Computed values

OsPt6Ni (space group P4/mmm) by PBEsol → formation enthalpy 0.03 eV per atom
WTi2S2Se4 (space group P3m1), -3% biaxial strain in (0001), no Poisson relaxation by r2SCAN+D3(BJ) → strain energy per atom 27.65 meV atom⁻¹, mean in-plane stress (negative in compression) -7.215 GPa
ScNb2O6 (space group P-1) by optB88-vdW (remark: doubtful: it includes the strain energy of another functional's geometry) → total energy with respect to the P21/c-ordered phase 7.102 meV atom⁻¹
ordered Sn0.5Ge0.5S0.5Se0.5 (space group Pm) by GW (G0W0@r2SCAN) → calculated minimum direct band gap 1.056 eV
Cs2NaVI6 (space group P-3m1) by r²SCAN → unit-cell parameter a 8.227 Å, c-axis length 7.368 Å, calculated density 4.234 g/cc, average nearest-neighbour interatomic distance 3.085 Å, minimum first-shell coordination distance d_min of Na 3.105 Å, longest center-to-vertex distance in the Na coordination polyhedron 3.105 Å
beta-NiMn, biaxially strained by -0.5% in the (001) plane by HSE06 → calculated bandgap 0.00 eV; vs expt.: unstrained NiMn (L1_0, P4/mmm): band gap = 0 eV (a metal, no gap)
Tl2Se (space group P-3m1), same cell size and shape as In2Se by r2SCAN+rVV10 → mean density of states in a window of roughly ±0.2 eV centred on EF 0.171 states/eV per atom
Nb2WMo (space group P4/mmm) by r²SCAN → unit-cell parameter a 3.221 Å, c-axis length 6.463 Å, calculated density 11.53 g/cc, average nearest-neighbour interatomic distance 2.790 Å